Calculated properties

Calculations on the (10-14) facet of arsenic(V) fluoride (AsF5) [R32] with r2SCAN+rVV10 yield a surface formation energy of 0.10 J/m^2.